DFT results

Crystal	Case	Functional	Remark	Result
one Ga atom adsorbed on clean p(2×2)-reconstructed Si(100) with asymmetric dimers	-	r²SCAN+rVV10	this method missed its lab check on metal adatoms; may depend on the cell and k-mesh	adsorption energy relative to the free atom (negative = bound) -2.935 eV
bare amorphous HfO2	etch step *HfF3 + HF(g) → *HfF3-F + H (on 1 O) (HF splitting its H-F bond; once the site has reacted with 3 HF), 1.19 nm² cell	r²SCAN+rVV10	one patch of a glass that a learned potential made; other bonds change too; the product isn't quite the equation's	ZPVE correction to ΔE_rxn (product relative to separated reactants) 0.11 eV
a-SiO2 with a surface OH coverage of 4.1 per nm²	tris(acetylacetonato)ruthenium adsorbed on a full inhibitor layer of acetic acid (bound by AcOH + OH* → C2H3O2* + H2O; 3.4 per nm²), lateral cell area: 1.45 nm²	optB88-vdW//r²SCAN+rVV10	not checked against measurements; crowded by its periodic images; one patch of a glass that a learned potential made; the slab has a lower form	molecular ΔE_ads (negative for binding) -1.71 eV
interstitial O in a-InGaZnO4 cooled at a rate of 270 K ps⁻¹	charge 0, as a peroxide ion, with O bonded to Zn at 1.91 Å, Zn at 1.98 Å, and O bonded to Ga at 1.91 Å, Zn at 2.16 Å	r²SCAN	a learned potential made the glass	O–O bond length 1.481 angstrom; wavenumber of the highest harmonic normal mode of the defect in a frozen host 886 cm^-1; average partial charge of that oxygen from Bader analysis -0.70 e
SiH3N(CH3)2(ads) → SiH2N(CH3)2(ads) + H(ads) on CoSi2(111) (Si termination, Si precoverage 16.1 nm⁻²)	simulation cell of 1.12 nm² in the surface plane	RPBE//rev-vdW-DF2	-	transition-state energy relative to the gas-phase reactant 0.84 eV
aqueous Ge(GeH3)3–H + H2O reaction (Ge–H cleavage, germanium cluster model)	model with 3 extra explicit waters, reacting directly in pure water without forming an adduct	ωB97M-V/C-PCM//B3LYP-D4	this method missed its lab check; ωB97M-V's barriers for Ge and SiGe are far above those from measured etch rates	overall free-energy barrier ΔG‡ (25 °C, largest climb from the reactants or any earlier minimum) 211.3 kJ mol⁻¹; log₁₀(k_TST/s⁻¹) per bond (pure H₂O, 25 °C) -24.2
Ga vacancy with added 2 H near the interface of amorphous SiO2 on amorphous InGaZnO4 (model 2)	depth in a-InGaZnO4 = 2.4 Å, relative to interface 1	r²SCAN	one site in one model; the defect moves or rebonds away from this site; this method missed its lab check	O–H interatomic distance, q = +1 0.973 angstrom; harmonic ν(O-H) at charge state +1 3641 cm^-1; anharmonic O–H stretch-mode frequency at charge state +1 3451 cm^-1; harmonic O–deuterium stretch wavenumber, q = +1 2650 cm^-1; anharmonically corrected O-D stretch wavenumber for charge state +1 2550 cm^-1
amorphous oxide of In and Zn in the atomic ratio 1:2	O atom (of those within 4 Å) whose 1s level changes most at an O vacancy holding one H (charge +1)	LAK ΔSCF on r²SCAN geometries	not checked against measurements; a learned potential made the glass; without the cell's charged background, about 0.2 eV higher per unit of positive charge; some sites include a lasting rearrangement of the glass	avg. ΔBE(O 1s) (6 sites, vs. mean O BE of the defect-free film) 0.12 eV; shift in O 1s core-electron binding energy (ΔCEBE) from the O average of the film without defects, minimum of 6 sites -0.16 eV; ΔBE(O 1s) relative to the O mean in the defect-free film (max of 6 sites) 0.38 eV